First-principles data

At the HSE06 level, La<sub>2</sub>YIn<sub>3</sub>Se<sub>6</sub> [C2/m] shows a volume of 30.8 Å³/atom.

At the PBEsol level, V<sub>2</sub>Pd<sub>3</sub> [Cmcm] shows a volume of 13.8 Å³/atom.

At the PBEsol+U level, NdNiSb<sub>2</sub> [P4/nmm] shows a volume of 23.6 Å³/atom.

According to PBEsol, Li<sub>2</sub>InSbSe<sub>4</sub> [I-4m2] has a volume of 21.7 Å³/atom.

At the SevenNet-l3i5 (machine-learned potential) level, Sc<sub>3</sub>CuZn<sub>3</sub>Si<sub>2</sub> [P-62m] shows a volume of 16.4 Å³/atom.

According to r2SCAN, Ca<sub>2</sub>AgGaN [P2<sub>1</sub>/m] has a volume of 19.7 Å³/atom.

At the r2SCAN level, La<sub>3</sub>IrNi<sub>2</sub>Sn<sub>3</sub> [P-62m] shows a volume of 22.6 Å³/atom.

At the r2SCAN level, Pd<sub>10</sub>Pb<sub>2</sub>BiSb [I4/mmm] shows a volume of 18.2 Å³/atom.